Simulation summary

At the DFT (r2SCAN) level, the (101) surface plane of AlW [P4/nmm] (11.3-Å-thick slab) shows an electronic DOS in a window of about ±0.2 eV centered on the Fermi energy of 0.395 states/eV per atom.

According to DFT (PBEsol), the (100) surface plane of FeLaGe3 [I4mm] (8.6-Å-thick slab) has an electronic DOS in a window of about ±0.2 eV centered on the Fermi energy of 0.688 states/eV per atom, a spin polarisation near the Fermi level of -38.00 % and a largest local spin magnetic moment μ_spin of 1.962 μ_B.

At the hybrid DFT (HSE06) level, a thin (001)-oriented layer of MnZrGe (roughly 14 angstroms thick, using the ordered phase's crystallographic axes, outermost zirconium atoms replaced by titanium) shows an electronic DOS in a window of about ±0.2 eV centered on the Fermi energy of 0.313 states/eV per atom.

At the r²SCAN+rVV10 level, the (110) surface plane of AlIrMn2 [F-43m] (4.1-Å-thick slab) shows an electronic DOS in a window of about ±0.2 eV centered on the Fermi energy of 0.536 states/eV per atom, a spin polarisation near the Fermi level of -10.10 % and a largest local spin magnetic moment μ_spin of 4.208 μ_B.

According to DFT (PBEsol), the (0001) surface plane of Sn4Cu2Au [R-3m] (8.9-Å-thick slab) has an electronic DOS in a window of about ±0.2 eV centered on the Fermi energy of 0.490 states/eV per atom.

At the HSE06+D3(BJ) level, a free-standing 2D crystal of Pd2Te2SeS [P3m1] (3L) shows an electronic DOS in a window of about ±0.2 eV centered on the Fermi energy of 0.302 states/eV per atom.

According to DFT (r2SCAN), the (001) surface plane of HfMgSb [P4/nmm] (7.3-Å-thick slab) (remark: doubtful) has an electronic DOS in a window of about ±0.2 eV centered on the Fermi energy of 0.339 states/eV per atom.

At the DFT (PBEsol) level, the (100) surface of Ti2RhSi2 [P4/mbm] (12.2 Å film) shows an electronic DOS in a window of about ±0.2 eV centered on the Fermi energy of 0.582 states/eV per atom.

According to SG4, the (11-20) surface plane of Al6Ni3Pt [P3m1] (6.1-Å-thick slab) (remark: doubtful) has an electronic DOS in a window of about ±0.2 eV centered on the Fermi energy of 0.496 states/eV per atom.

At the r²SCAN+rVV10 level, the (110) surface plane of CuAg4La5 [P4/mmm] (10.4-Å-thick slab) shows an electronic DOS in a window of about ±0.2 eV centered on the Fermi energy of 0.981 states/eV per atom.

According to SCAN+rVV10, SrSnS2F [P4/nmm] has an electronic DOS in a window of about ±0.2 eV centered on the Fermi energy of 0.175 states/eV per atom.

At the DFT (PBEsol) level, the (10-10) surface plane of AgPd2RhSc4 [R-3m] (6.7-Å-thick slab) shows an electronic DOS in a window of about ±0.2 eV centered on the Fermi energy of 0.808 states/eV per atom.

According to hybrid DFT (HSE06), the (110) surface of Hf3Zr2N4 [C2/m] (12.1 Å film) has an electronic DOS in a window of about ±0.2 eV centered on the Fermi energy of 0.350 states/eV per atom.

At the DFT (PBEsol) level, the (11-20) surface plane of Ga4NiCo2Ir [R-3m] (8.2-Å-thick slab) shows an electronic DOS in a window of about ±0.2 eV centered on the Fermi energy of 0.557 states/eV per atom and a largest local spin magnetic moment μ_spin of 0.000 μ_B.

According to DFT (PBEsol), the (110) surface plane of PtRu2Ti3 [P4/mmm] (6.6-Å-thick slab) has an electronic DOS in a window of about ±0.2 eV centered on the Fermi energy of 0.632 states/eV per atom.

According to DFT (r2SCAN), the (001) surface plane of TaZr4N4 [I4/m] (6.9-Å-thick slab) has an electronic DOS in a window of about ±0.2 eV centered on the Fermi energy of 0.473 states/eV per atom.

According to vdW-DF2, the (010) surface plane of Sn2Pd4Ca3 [C2/m] (4.5-Å-thick slab) (remark: doubtful) has an electronic DOS in a window of about ±0.2 eV centered on the Fermi energy of 0.419 states/eV per atom.

At the DFT (r2SCAN) level, the (100) surface plane of GaIn2Te2Se [Imm2] (6.3-Å-thick slab) shows an electronic DOS in a window of about ±0.2 eV centered on the Fermi energy of 0.350 states/eV per atom.

At the OFR2 level, Al4Ca [I4/mmm] shows an electronic DOS in a window of about ±0.2 eV centered on the Fermi energy of 0.294 states/eV per atom.

At the HSE12 level, the (10-10) surface plane of AgPt2Mg6 [P-3m1] (15.9-Å-thick slab) shows an electronic DOS in a window of about ±0.2 eV centered on the Fermi energy of 0.276 states/eV per atom.

According to r²SCAN+D3(BJ)-ATM, YScCS [R3m] has an electronic DOS in a window of about ±0.2 eV centered on the Fermi energy of 0.024 states/eV per atom.

At the DFT (PBEsol) level, the (001) surface plane of InLa8Mg2 [C2/m] (15.2-Å-thick slab) shows an electronic DOS in a window of about ±0.2 eV centered on the Fermi energy of 1.201 states/eV per atom.

According to HSE03+SOC, the (10-10) surface plane of AlAg2Ba [P6_3/mmc] (7.9-Å-thick slab) (remark: doubtful) has an electronic DOS in a window of about ±0.2 eV centered on the Fermi energy of 0.666 states/eV per atom.

At the DFT (PBEsol) level, Ni2CoFe2 [R-3m] shows an electronic DOS in a window of about ±0.2 eV centered on the Fermi energy of 1.289 states/eV per atom, a spin polarisation near the Fermi level of -41.07 % and a largest local spin magnetic moment μ_spin of 2.349 μ_B.